[DFT (r2SCAN)] amorphous InGaZnO4 (cooled at 3 K/ps), O atom (bonded to 2 In and 2 Ga; 2.75 Å from the defect) at an O vacancy holding one H (charge +1; as H on metal; the missing O was bonded to 3 In and 1 Zn; nearest metals Zn at 2.0 Å, In at 2.0 Å, In at 2.7 Å, In at 3.1 Å and Ga at 3.3 Å) (remark: such values missed their lab check; a learned potential made the glass): NQCC C_Q for ¹⁷O = -1.44 MHz, EFG tensor asymmetry = 0.20